initially bare Mo(100), then modified (added S: 7.6 per nm²), recoil ejection of S from the surface, kick along the outward normal to the S atom, which has 5 S-Mo bonds to the surface and is outermost, 0.79 nm² cell at 0 K
functional: r2SCAN molecular dynamics
remark: not checked against measurements
estimated outward kinetic energy of the ejected S atom after a recoil of 5.938 eV: 0.19 eV
estimated outward kinetic energy of the ejected S atom after a recoil of 8.043 eV: 2.36 eV